orthorhombic Zn3K2P2Br2 (Ima2), +1.5% shear deformation between [001] and [100]
functional: HSE06@PBE
calculated band gap: 2.95 eV

willemite-II Si3N4 (I-43d), uniaxial strain ∥ [001]: +1.6%
functional: HSE06@PBE
calculated band gap: 5.50 eV
expt.: unstrained Si3N4 (amorphous): band gap 5.0 eV (stoichiometric)

orthorhombic ordered Ba0.5Sr0.5PbO3 (Imm2)
functional: LDA+U
calculated band gap: 0.38 eV

rhombohedral ordered In0.5Ga0.5AlO3 (R3), (0001)-plane biaxial strain: -3.6%, cell clamped out of plane
functional: HSE06@PBE
calculated band gap: 5.30 eV

orthorhombic GaB3As4 (Imm2), 3 GPa
functional: LDA
calculated band gap: 0.00 eV

monoclinic AlB2N2Sb (Cm)
functional: LDA
calculated band gap: 0.15 eV

rhombohedral Ga2AlLaO6 (R3)
functional: HSE06
calculated band gap: 4.79 eV

CuPt-ordered In0.5Ga0.5P, (0001) in-plane biaxial strain of +2%
functional: PBE
calculated band gap: 0.44 eV
expt.: unstrained In0.5Ga0.5P (CuPt-ordered, R3m): band gap 1.85 eV (298 K, ordered alloy, smallest gap observed)